IrCo, (010)-cut slab, t_film ≈ 8 Å, surface ∥ parent {0001}_hex / WC / net magnetization: 0.7 μB per atom
Lu5SbTeO12 (P1) / SOGGA11 / orientationally averaged effective hole mass (harmonic average): 2.641 m_e
Ba2Hg (I4/mmm) / r2SCAN meta-GGA / N(E) within ~0.4 eV of EF: 0.902 states/eV per atom
γ-Ba4Ta2O9 (P63/m), In-for-Ta substitution, 1 out of 4 / r2SCAN meta-GGA / total spin moment ms of the cell: 2 μ_B / maximum local spin moment: 0.583 μ_B
chalcopyrite ZnSnP2 (I-42d), V substituting for Sn, 1 in 8 / r2SCAN meta-GGA / total spin moment ms of the cell: 1 μ_B / maximum local spin moment: 1.140 μ_B
KMg2Cd2As3 (R-3m), (11-20) slab, film thickness 4.4 Å / HISS / calculated Eg: 2.1 eV
MnSnS3 (P21/m) / r2SCAN+rVV10 (remark: doubtful: it includes the strain energy of another functional's geometry) / formation energy from the elements: -0.6 eV per atom
gamma-YDS, Ge-for-Si substitution, 1 out of 8 / r2SCAN meta-GGA / calculated largest energy gap near the Fermi level: 5.505 eV / calculated E_gap (HOMO-LUMO): 5.505 eV